{"formula": "Mn3NiN antiperovskite", "case": "(110) face, outermost layer MnNiN, subsurface 2 Mn", "xc": "r²SCAN", "vacuum work function [eV]": 4.2}
{"formula": "β-MoNi4", "case": "(121) face, outermost layer MoNi4, subsurface MoNi4", "xc": "r²SCAN", "vacuum work function [eV]": 5.0}
{"formula": "MgZrNi2Bi2", "sg": "I-42d", "case": "(101) surface, ending in half a plane of Ni over MgBi", "xc": "r²SCAN", "vacuum work function [eV]": 4.1}
{"formula": "MgNbPd6", "sg": "P4/mmm", "case": "(101) face, outermost layer MgPd, subsurface 2 Pd", "xc": "r²SCAN", "vacuum work function [eV]": 4.0}
{"formula": "SrMg2InGe", "sg": "I4mm", "case": "(101) face, outermost layer Mg, subsurface In", "xc": "r²SCAN", "vacuum work function [eV]": 3.5}
{"formula": "Y12Ni6Sn", "sg": "Im-3", "case": "(110) face, outermost layer YNi, subsurface 2 Y", "xc": "r²SCAN", "vacuum work function [eV]": 3.3}
{"formula": "CsCl-type ScCo", "case": "(100) face, outermost layer Sc, subsurface Co", "xc": "r²SCAN", "vacuum work function [eV]": 3.3}
{"formula": "Heusler ScPd2In", "case": "(110) face, outermost layer ScPd2In, subsurface ScPd2In", "xc": "r²SCAN", "vacuum work function [eV]": 4.1}
{"formula": "ScGa2", "sg": "Cmmm", "case": "(110) face, outermost layer Ga, subsurface Sc", "xc": "r²SCAN", "vacuum work function [eV]": 4.1}
{"formula": "Co2AlSi2", "sg": "P-3m1", "case": "(10-10) surface, ending in Al over CoSi", "xc": "r²SCAN", "vacuum work function [eV]": 3.9}
{"formula": "L12 TiPd3", "sg": "Pm-3m", "case": "(110) surface, ending in half a plane of Pd over TiPd", "xc": "r²SCAN", "vacuum work function [eV]": 4.4}
{"formula": "Ru2FeSn", "sg": "Fm-3m", "case": "(111) surface, ending in half a plane of Ru over Fe", "xc": "r²SCAN", "vacuum work function [eV]": 4.0}
{"formula": "EuAg5", "sg": "P6/mmm", "case": "(10-11) face, outermost layer a half layer of Ag, subsurface Ag and EuAg2", "xc": "r²SCAN", "vacuum work function [eV]": 3.9}
{"formula": "Y4TaN5", "sg": "I4", "case": "(001) surface, ending in Ta over Y4N4", "xc": "r²SCAN", "vacuum work function [eV]": 2.4}
{"formula": "Ag7ZnF12", "sg": "R-3", "case": "(11-20) surface, ending in F over Ag", "xc": "r²SCAN", "vacuum work function [eV]": 6.6}
{"formula": "VIr2Al8", "sg": "Immm", "case": "(011) surface, ending in V over Al", "xc": "r²SCAN", "vacuum work function [eV]": 3.4}